Computed values

CrOF (Cmcm); r2SCAN+U+rVV10; conduction-band mass along the layers 1.1 m_e; density of states effective mass for electrons 2.0 m_e; effective conduction band density of states (300 K) 7.2e+19 cm^-3; E(next same-spin CB) − E(lowest CB) 0.15 eV; separation between E_c↑ and E_c↓ 0.92 eV; hole effective mass 1.6 m_e
Sn2VF8 (C2/m); r2SCAN+U+rVV10; conduction-band mass along the layers 40 m_e; density of states effective mass for electrons 20 m_e; effective conduction band density of states (300 K) 2.2e+21 cm^-3; E(next same-spin CB) − E(lowest CB) 0.00 eV; separation between E_c↑ and E_c↓ 0.72 eV; hole effective mass 3.6 m_e
C16H14CuO6 (P21/c); r2SCAN+rVV10; conduction-band mass along the layers 30 m_e; density of states effective mass for electrons 14 m_e; effective conduction band density of states (300 K) 1.3e+21 cm^-3; E(next same-spin CB) − E(lowest CB) 0.00 eV; separation between E_c↑ and E_c↓ 2.32 eV; hole effective mass 16 m_e
V3OF11 (P1); r2SCAN+U+rVV10; conduction-band mass along the layers 7.3 m_e; density of states effective mass for electrons 10 m_e; effective conduction band density of states (300 K) 8e+20 cm^-3; E(next same-spin CB) − E(lowest CB) 0.18 eV; separation between E_c↑ and E_c↓ 0.32 eV; m*_DOS,h 18 m_e